{"compound": "amorphous Al2O3 with 7.2 OH per nm²", "system": "1-hexene adsorbed, 1.11 nm² cell", "method": "transition-state theory on HSE06-D3(BJ)//r2SCAN+rVV10", "remark": "not checked against measurements; one patch of a glass that a learned potential made; the slab has a lower form", "activation energy of non-dissociative desorption at 250 °C (Arrhenius) [eV]": 0.74, "log10 of the rate constant for non-dissociative desorption in s⁻¹ at 150 °C": 8.0, "log10 of the rate constant for non-dissociative desorption in s⁻¹ at 250 °C": 9.7, "log10 of the rate constant for non-dissociative desorption in s⁻¹ at 350 °C": 10.8, "log10 of the rate constant for non-dissociative desorption in s⁻¹ at 450 °C": 11.6}